Calculated properties

Compound & System & Method & Remark & Result \\
\hline
SiCl3 on the Si-terminated (110) surface of Mo3Si precovered with 14.8 F/nm² & supercell area of 1.35 nm² & r2SCAN+rVV10//rev-vdW-DF2 & the same calculation in rev-vdW-DF2 missed its lab check on clean surfaces; the surface itself rearranges; the layer rearranges into a higher form than its reference, and a lower one may exist; the layer has a lower arrangement that the search missed; may include a further rebuilding of the surface & ΔEf (vs. HCl(g), SiH4(g), H2(g)) -2.79 eV; ΔE_ads relative to the clean surface (positive = weaker adsorption) 0.96 eV \\
Ni(CO)3 adsorbate on Ni(111) & - & rev-vdW-DF2 & this method missed its lab check; some starts fell apart, so it may be short-lived & formation energy referenced to solid Ni and gas-phase CH4, H2O and H2 3.51 eV \\
H(ads) on Ru(0001) predosed with I to 4.9 atoms per nm² & supercell area of 1.02 nm² & optB88-vdW//rev-vdW-DF2 & the same calculation in rev-vdW-DF2 missed its lab check on clean surfaces & formation energy w.r.t. H2 gas -0.30 eV; ΔE_ads relative to the clean surface (positive = weaker adsorption) 0.26 eV \\
SiN(CH3)2 adsorbed on the (010) surface of ScSi with mixed Sc/Si termination (lattice parameters c < a < b) & - & RPBE//rev-vdW-DF2 & the same calculation in rev-vdW-DF2 missed its lab check & ΔEf [CH4(g)/NH3(g)/SiH4(g)/H2(g) reference] 1.77 eV \\
cyclic CCHCHCHCH adsorbed on the Si-terminated (10-11) surface of hexagonal MoSi2 & - & optB88-vdW//rev-vdW-DF2 & the same calculation in rev-vdW-DF2 missed its lab check & formation energy with CH4(g) and H2(g) as reference states 5.19 eV \\
hafnium on the zinc site near the interface of a-HfO2 on a-InGaZn4O7 & 4.1 Å into the amorphous InGaZn4O7 from interface 1, at a site bonded to 4 O, Fermi level at the VBM of amorphous InGaZn4O7, against hcp Hf and hcp Zn & HSE06 & one site in one model; a hybrid's energy for a metal is a doubtful reference; not checked against measurements & formation energy (q = +2) -9.47 eV \\
SiH2I adsorbed on Si-terminated PtSi(011) (axes b < a < c) precovered with 3.8 CH3 per nm² & 1.58 nm² cell & optB88-vdW//rev-vdW-DF2 & the same calculation in rev-vdW-DF2 missed its lab check on clean surfaces & ΔEf (vs. SiH4(g), HI(g), H2(g)) -1.84 eV; ΔE_ads relative to the clean surface (positive = weaker adsorption) -0.03 eV \\
a Si vacancy near the interface of SiO2 on Si0.75Ge0.25(110) strained to Si & 8.7 Å into the Si0.75Ge0.25 from interface 1, at a site bonded to 4 Si, Fermi level at the VBM of Si0.75Ge0.25, against Si & HSE06 & one site in one model; a nearby site is lower; a lower state of another sort isn't counted; not converged with the cell's size; not checked against measurements & formation energy (q = +1) 4.21 eV \\
C2 adsorbed on the Ru/Si-terminated (110) facet of RuSi with CsCl-type structure at an Si precoverage of 14.4 per nm² & supercell area of 0.97 nm² & r2SCAN+rVV10//rev-vdW-DF2 & the same calculation in rev-vdW-DF2 missed its lab check on clean surfaces & formation energy with CH4(g) and H2(g) as reference states 4.35 eV; ΔE_ads relative to the clean surface (positive = weaker adsorption) -0.42 eV \\
C interstitial defect in the vicinity of the nitrided SiO2/4H-SiC{0001} polar-face interface & 2.2 Å into the amorphous SiO2 from interface 2, the C face, (000-1), of 4H-SiC against nitrided SiO2, bonded to 1 O + 1 Si at charge +2, bonded to 1 O + 2 Si at charge -2, Fermi level at the VBM of 4H-SiC, against graphite & HISS & one site in one model; includes a wider rearrangement of the stack; its rebonding leaves an atom further out short of a bond; the defect moves or rebonds away from this site; not converged with the cell's size; not checked against measurements & formation energy (q = -1) 8.01 eV; formation energy (q = -2) 11.63 eV \\
CH3C(CH3)NCCH2 adsorbed on Al/Cu-terminated η2-CuAl(001) (axes b < c < a) & - & optB88-vdW//rev-vdW-DF2 & the same calculation in rev-vdW-DF2 missed its lab check & ΔEf (vs. CH4(g), NH3(g), H2(g)) 4.18 eV \\
interstitial H near the interface of amorphous Y2O3 on amorphous SiO2 & 2.0 Å into the amorphous SiO2 from interface 1, bonded to 1 O at charge +1, bonded to 1 Si at charge -1, Fermi level at the VBM of amorphous Y2O3, against H2 molecules & HSE06 & one site in one model; includes a wider rearrangement of the stack; not converged with the cell's size; not checked against measurements & formation energy (q = -1) 3.27 eV \\